formula & space group & functional & ρ [g/cm3] & mean nearest-neighbour distance [Å] & lattice parameter a [Å] & unit-cell edge length c [Å] & average bond length from Cd to its 6 closest atoms [Å] & average bond length from Zn to its 6 closest atoms [Å] \\
\hline
ZnCdC2O6 & R-3 & DFT-PBEsol & 4.773 & 1.475 & 4.804 & 15.55 & 2.304 & 2.097 \\